Compound  Space group  Case  Theory  Remark  Result
Al1 Co1 Ni1 Ru1  -  (100) slab, film thickness ~7 Å  HSE12s  -  electronic density of states near the Fermi level (within about 0.2 eV) 0.208 states/eV per atom; near-E$_F$ spin polarization 36.79 %; maximum site-projected spin moment 2.405 μB
La3Pd2Si2N3  I4/mmm  (100) surface, 7.7 Å film  DFT (PBEsol)  -  electronic density of states near the Fermi level (within about 0.2 eV) 0.533 states/eV per atom
In3 S2 Se2 (110)  C2/m, No. 12  thickness t = 7.4 Å  HSE06 hybrid DFT  -  electronic density of states near the Fermi level (within about 0.2 eV) 0.334 states/eV per atom
Rh1 S8 Sb3  R$\bar{3}$m, No. 166  2D slab, 1 monolayer  r2SCAN+D3(BJ)  -  electronic density of states near the Fermi level (within about 0.2 eV) 0.481 states/eV per atom
MgYAl4  -  (100) film, about 9 Å thick ({11-20} on the underlying hexagonal axes), with Ag for the outermost Mg  r2SCAN meta-GGA  -  electronic density of states near the Fermi level (within about 0.2 eV) 0.484 states/eV per atom
Pt1 Sc1 Sn1  -  (10$\bar{1}$0) slab, approximately 8 Å thick, with Pd on the outermost Pt sites  TM  -  electronic density of states near the Fermi level (within about 0.2 eV) 0.843 states/eV per atom
Cu2 Pd3 V1  -  (101) slab, ~13 Å slab cut parallel to {301} of the tetragonal parent structure, with Au occupying the outermost Cu sites  mBEEF  -  electronic density of states near the Fermi level (within about 0.2 eV) 0.699 states/eV per atom
PtAgBi2  P-3m1  (10-10) surface, 3.8 Å film  DFT (PBEsol)  -  electronic density of states near the Fermi level (within about 0.2 eV) 0.240 states/eV per atom
Fe1 Pd5  -  (010) slab, approximately 11 Å thick, with Pt on the outermost Pd sites  BEEF-vdW  doubtful  electronic density of states near the Fermi level (within about 0.2 eV) 0.918 states/eV per atom
Ag3 In1 Zn3 (0001)  P6$_3$/m, No. 176  thickness t = 11.6 Å  r2SCAN meta-GGA  -  electronic density of states near the Fermi level (within about 0.2 eV) 0.262 states/eV per atom
Co1 Ni2 Se4 (001)  C2/m, No. 12  thickness t = 5.3 Å  HSE06 hybrid DFT  -  electronic density of states near the Fermi level (within about 0.2 eV) 0.425 states/eV per atom
ZrIrCu  Cmcm  (100) surface, 4.2 Å film  DFT (PBEsol)  -  electronic density of states near the Fermi level (within about 0.2 eV) 0.762 states/eV per atom
Co3 Pd1 Pt1 (11$\bar{2}$0)  R3m, No. 160  thickness t = 6.6 Å  r2SCAN meta-GGA  -  electronic density of states near the Fermi level (within about 0.2 eV) 0.785 states/eV per atom; near-E$_F$ spin polarization -62.84 %; maximum site-projected spin moment 2.203 μB
ZrCo6Si6  P6/mmm  (10-11) surface, 11.0 Å film  DFT (PBEsol)  -  electronic density of states near the Fermi level (within about 0.2 eV) 0.652 states/eV per atom
Hf1 Ni1 Si2 Ta1  C2/m, No. 12  -  DFT-LDA  -  electronic density of states near the Fermi level (within about 0.2 eV) 0.493 states/eV per atom
Al2 Fe1 Rh1  P4/mmm, No. 123  -  DFT (PBEsol)  -  electronic density of states near the Fermi level (within about 0.2 eV) 0.666 states/eV per atom; average Fermi velocity 3.243 10⁵ m/s; near-E$_F$ spin polarization -52.51 %; modulus of rigidity (Hill average) 119.0 GPa; modulus of elasticity (Hill average) 298.7 GPa; C$_{11}$ 328.1 GPa
Sc1 Zr8 (10$\bar{1}$0)  P6/mmm, No. 191  thickness t = 14.9 Å  DFT-LDA  -  electronic density of states near the Fermi level (within about 0.2 eV) 1.226 states/eV per atom
YSc2Pd3  P4/mmm  (110) surface, 9.4 Å film  HSE06 hybrid DFT  -  electronic density of states near the Fermi level (within about 0.2 eV) 0.445 states/eV per atom
Ge1 In2 Pd5 (100)  Pbam, No. 55  thickness t = 5.6 Å  DFT (PBEsol)  -  electronic density of states near the Fermi level (within about 0.2 eV) 0.438 states/eV per atom
Ca4 In1 Pd1 (001)  C2/c, No. 15  thickness t = 8.4 Å  SOGGA  -  electronic density of states near the Fermi level (within about 0.2 eV) 0.699 states/eV per atom
F1 La1 P1 Rh1 (101)  P4/nmm, No. 129  thickness t = 10.7 Å  SG4  -  electronic density of states near the Fermi level (within about 0.2 eV) 0.327 states/eV per atom
ZrTiAg  P4/nmm  (001) surface, 9.3 Å film  r2SCAN meta-GGA  -  electronic density of states near the Fermi level (within about 0.2 eV) 1.150 states/eV per atom
Ba1 Ca1  P4/nmm, No. 129  -  vdW-DF3-opt2  -  electronic density of states near the Fermi level (within about 0.2 eV) 1.247 states/eV per atom; average Fermi velocity 2.070 10⁵ m/s
Ag4 Cu1 (001)  C2/c, No. 15  thickness t = 9.2 Å  DFT-LDA  -  electronic density of states near the Fermi level (within about 0.2 eV) 0.304 states/eV per atom